1. AgAuSn8 in C222, +2% biaxial strain in the (100) plane: r2SCAN+SOC calculated band gap 0.00 eV